Computed values

Pt3Sn(111) on O-terminated PdCoO2(0001) by r²SCAN+rVV10 => ideal work of separation 2.74 J m⁻², work of adhesion (limited to the metal's work of cohesion) 2.74 J m⁻², film–substrate separation 2.10 Å
a-ZrO2/crystalline HfMoN2 interface, interfacial oxygen 2 nm⁻² by r2SCAN (remark: a learned potential made the glass; this method failed its lab check) => effective work function (EWF) 3.922 eV
film of Ta(100) on MgTe2(100) by r²SCAN+rVV10 => closest atomic contact across the interface 2.77 Å, interfacial dipole -0.81 eV
P_Si substitutional impurity at the NiSi2(001)∥Si(001) interface, 2D concentration of 0.84×10¹⁴ atoms per cm² by r2SCAN (remark: the Fermi level reaches a band edge; an idealized interface; this method failed its lab check) => change in n-type Schottky barrier height (doped − undoped) -0.22 eV
Si→Ga substitution at the CoSi2(001)/Si(001) interface (7-fold coordination model), 2D concentration of 0.84×10¹⁴ atoms per cm² by r2SCAN (remark: another sort of site lies lower; a nearly equal site gives another shift; an idealized interface; this method failed its lab check) => change in n-type Schottky barrier height (doped − undoped) 0.09 eV
film of Pd20Te7(11-20) on BaSe3(100) by r²SCAN+rVV10 with HSE06 band edges (remark: this method failed a lab check: a barrier's change between two metals on one substrate) => electron Schottky barrier 0.79 eV, hole Schottky barrier 1.07 eV
Na(110) on YF3(111) (β-YF3 structure) by r²SCAN+rVV10 => film–substrate separation 1.31 Å
amorphous Ca0.9Al0.1O1.05 on GaN by r²SCAN with hybrid band edges (remark: a learned potential made the glass) => valence band discontinuity ΔE_v (positive if higher in GaN) 0.879 eV